DFT results

Formula & System & Functional & Remark & Result \\
\hline
SiF3N(CH3)2* dissociation to SiF2N(CH3)2* and F* on C54-phase TiSi2(131) with mixed Si/Ti termination (indexed with a < b < c) & - & optB88-vdW//rev-vdW-DF2 & not checked against measurements & reaction energy (each species adsorbed separately) -1.44 eV \\
hydroxylated α-Al2O3(1-102) (4.1 nm⁻² terminal OH, 4.1 nm⁻² bridging OH) & etch step *Al + *OH + HCl(g) + H2O(g) → *Al-Cl + H2O(g) + H2O(g) (HCl turning OH into H2O, with H2O as the proton's relay), simulation box with 1.22 nm² in-plane area & RPBE//r2SCAN+rVV10 & not checked against measurements; the path is probably at a poor site & reaction energy (from the separated reactants to the separated products) 0.07 eV; reaction energy (from the separated reactants to the adsorbed products, before desorption) -0.94 eV \\
CH3N(CH3)CH2CH(O)N(CH3)CH3* dissociation to CH3N(CH3)CH(O)CHN(CH3)CH3* + H* at the (0001) surface of cobalt & - & RPBE//rev-vdW-DF2 & not checked against measurements & reaction energy (each species adsorbed separately) 0.74 eV \\
dissociation of adsorbed SiH3CH3 into adsorbed CH3 and SiH3 on Si-terminated NbSi2(10-12) with 5.2 preadsorbed I atoms per nm² & slab area 1.53 × 10⁻¹⁴ cm² per cell & optB88-vdW//rev-vdW-DF2 & not checked against measurements; the surface itself rearranges; an adsorbed state may be short-lived; the layer rearranges into a higher form than its reference, and a lower one may exist & reaction energy (each species adsorbed separately) -0.58 eV \\
CNH(ads) → CN(ads) + H(ads) on Al/Cu-terminated η2-CuAl(001) in the b < c < a axis setting & - & RPBE//rev-vdW-DF2 & not checked against measurements & reaction energy (each species adsorbed separately) -0.76 eV \\
LaAlO3 in the amorphous state & reaction Al-O + NH3 → Al-NH2 + H-O of one molecule with one Al-O bond, at one 1.78 Å bond picked for a low transition state and for a low product, with the attacked Al bonded to 4 O, and the leaving O to 3 Al and 1 La at angles of 91°, 92° and 175° to the bond & rev-vdW-DF2 on r2SCAN+rVV10 geometries & the same calculation in r2SCAN+rVV10 missed its lab check on reaction energies; a learned potential made the glass; other bonds change too; the search is unsure in glasses with a metal & reaction energy (from the free gas and the empty glass, negative if favourable) 0.15 eV \\
the reaction Al(Me-amd)(CH3)* → Al(Me-amd)* + CH3* on Al-terminated Ni2Al3(10-11) & Me-amd: N,N'-dimethylacetamidinate & r2SCAN+rVV10//rev-vdW-DF2 & this method puts whole depositions too far uphill & reaction energy (each species adsorbed separately) 0.27 eV \\
Al(C2H5)2I* dissociating to Al(C2H5)I* + C2H5* on Al/Cu-terminated θ-CuAl2 (101) & - & optB88-vdW//rev-vdW-DF2 & this method puts whole depositions too far uphill; a bond is so stretched that an adsorbate may be little more than its pieces & reaction energy (each species adsorbed separately) 0.11 eV \\
HfSi(210) surface reaction SiHBr* → SiBr* + H* (Si-terminated slab, cell edges b < c < a) & - & r2SCAN+rVV10//rev-vdW-DF2 & not checked against measurements & reaction energy (each species adsorbed separately) 0.25 eV \\
HfSiO4 in the amorphous state & reaction Si-O + H2S → Si-SH + H-O of one molecule with one Si-O bond, scission of a representative 1.62 Å bond, with 4 O around the attacked silicon and 2 Si subtending 138° at the leaving oxygen & r2SCAN+rVV10 & this method missed its lab check on reaction energies; a learned potential made the glass; other bonds change too; the search is unsure in glasses with a metal & reaction energy (from the free gas and the empty glass, negative if favourable) 0.82 eV \\
surface reaction CHOH* → COH* + H* over ZrSi2(021), Si-terminated, axes c < a < b & - & rev-vdW-DF2 & not checked against measurements & reaction energy (each species adsorbed separately) 0.08 eV \\
GeS2 in the amorphous state & reaction Ge-S + NH3 → Ge-NH2 + H-S of one molecule with one Ge-S bond, attack on the Ge of an GeS3 unit at one 2.14 Å bond chosen for a low saddle point, leaving S shared by 2 Ge with a bridging angle of 100° & PBE0-D3(BJ) on r2SCAN+rVV10 geometries & the same calculation in r2SCAN+rVV10 missed its lab check on reaction energies; a learned potential made the glass; the attacked bond doesn't fully break & reaction energy (from the free gas and the empty glass, negative if favourable) -0.68 eV \\
hydroxylated monoclinic ZrO2(-111), with 2.3 terminal OH, 2.3 bridging OH and 2.3 H2O per nm² & reaction O-H* + InMe3 → O-InMe2* + CH4 (first ligand exchange), 1.33 nm² cell & rev-vdW-DF2//r2SCAN+rVV10 & not checked against measurements & reaction energy (from the separated reactants to the separated products) -1.98 eV; reaction energy (from the separated reactants to the adsorbed products, before desorption) -2.14 eV; desorption energy of the gaseous product 0.16 eV \\
silicon-rich amorphous SiN:H containing 13 at.% hydrogen (modeled as Si52N56H16) & reaction Si-Si + H2 → Si-H + H-Si of one molecule with one Si-Si bond, on average for 3 bonds taken as representative & r2SCAN on r2SCAN+rVV10 geometries & the same calculation in r2SCAN+rVV10 missed its lab check on reaction energies; the glass is a bond-switching model & reaction energy (from the free gas and the empty glass, negative if favourable) 0.25 eV \\
the reaction Ta(CH3O)4(NH3)* → Ta(CH3OH)(CH3O)3(NH2)* on N-terminated ε-TaN(10-11) & - & RPBE//rev-vdW-DF2 & this method puts whole depositions too far uphill & reaction energy (each species adsorbed separately) 0.39 eV \\
unpassivated Si(100) p(2×2) surface with buckled dimers & reaction SiCl3* → SiCl2* + Cl* (further dissociation; following Si2Cl6 → SiCl3* + SiCl3*; the grafted Si is bonded to one Si of the surface; SiCl3 = trichlorosilyl), slab model with a 1.18 nm² lateral cell & r2SCAN+rVV10 & not checked against measurements & reaction energy -0.47 eV; reaction energy (to the product, at the best site found) -0.89 eV \\